Calculated properties

At the PET-MAD-S 1.6 (machine-learned potential) level, AuTePSe (R3m) (remark: without LO-TO splitting) shows a maximum zone-center phonon frequency (no LO-TO splitting) of 311 1/cm. At the PET-OMAD-S (machine-learned potential) level, AlGaMg6 (P4/mmm) shows a V/N of 20.3 Å^3/atom. At the DFT-PBEsol level, Ni4Co4Mn (I4/mmm) shows a magnetic moment per atom of 1.32 μB per atom. At the optB86b-vdW level, URh2Si2 (I4/mmm) (+3.6% biaxial strain in the (110) plane) shows a magnetic moment per atom of 0.00 μB per atom. According to PBE0-1/3, ZrBa2S2Te2 (I4/mmm) (uniaxially strained by +3% along [001], zero transverse strain) has a computed Eg (direct) of 1.758 eV. At the PET-MAD-S 1.6 (machine-learned potential) level, Ta6Sn2As (P-62m) shows a VRH shear modulus G of 63.20 GPa, an aggregate Young's modulus Y (VRH) of 167.3 GPa, a C11 of 245.5 GPa, a C12 of 116.5 GPa, a C13 of 127.9 GPa and a C33 of 196.8 GPa. At the DFT (LDA) level, C2H6N10O2 (P-1) (remark: doubtful) shows a CBM effective mass of 3.10 m0. At the DFT-PBEsol level, Am2O2BrCl (P4mm) (+1% (100) biaxial strain) shows a magnetic moment per atom of 2.00 μB per atom. According to r²SCAN+D3(BJ), C6H11NO2 (Pna21) (P = 6 GPa) has a V/N of 6.5 Å^3/atom. At the HSE06+D3(BJ) level, Hg3GeO4 (P1) (+0.75% biaxial strain in the (100) plane) shows a computed energy band gap of 2.76 eV. At the DFT-HSE06 level, CaZnBiSb (I4/mmm) (-1% biaxial strain in the (100) plane) shows a computed energy band gap of 0.00 eV. According to DFT-PBEsol, Zn4Ag4ScYSr2 (C2/m) has a bulk modulus B of 54 GPa. According to PET-OMat-S (machine-learned potential), CrNb4 (I4/m) (remark: without LO-TO splitting) has a maximum zone-center phonon frequency (no LO-TO splitting) of 226 1/cm. At the r²SCAN+rVV10 level, MnS6F2 (C2/m) (-2.4% (010) biaxial strain) shows a computed energy band gap of 1.40 eV. According to DFT-PBEsol, HfTaAl (P63/mmc) (on the lattice of TiTaAl) has a C33 of 450.6 GPa, a C44 of 81.69 GPa, a Poisson's ratio (Hill) of 0.296, an aggregate compressional wave velocity VP of 5.184 km s⁻¹, a transverse acoustic velocity vT in polycrystalline form of 2.789 km s⁻¹ and a θD^el of 366.1 K. At the DFT (LDA) level, C5H5Cl3Zr (P21/m) (at 1.5 GPa) shows a CBM effective mass of 2.08 m0. At the DFT-r2SCAN level, Al6Co5 (Immm) (uniaxial strain ε = +0.8% along [100]) shows an a of 4.034 Å, a b-axis length of 5.553 Å, a c of 11.97 Å, a ρ of 5.654 g/cm3, a mean nearest-neighbor separation of 2.426 Å and a distance from aluminum to the closest atom in its first coordination shell of 2.422 Å. At the DFT-r2SCAN level, In3AuPt2Gd3 (P-62m) shows a frequency of the lowest Γ-point optical mode (negative values denote imaginary frequencies) of 66.32 1/cm. According to DFT (LDA), Re2O2BrCl3 (C2) has a density of electronic states g(E) within roughly 0.2 eV on either side of the Fermi level of 0.644 states/eV per atom. According to DFT-PBEsol, TiLi2Ag2S4 (I-42m) has a bulk modulus B of 49 GPa. According to M06-SX, C7H10NO5P (P-1) (P = 2 GPa) has a computed energy band gap of 4.71 eV. At the DFT-PBEsol level, WC (P4/nmm) shows a ΔHf of 0.18 eV/atom. When WC (P-6m2) is measured, the formation enthalpy is -40.2 kJ/mol (298 K). At the DFT-PBEsol level, brookite TiO2 (Pbca) (under +1.12% shear between [001] and [010]) shows a strain energy Es of 0.358 meV atom⁻¹ and a shearing stress (τ) of 0.971 GPa. According to GW (G0W0 from PBE), LiAlC (P63/mmc) has a computed energy band gap of 2.54 eV.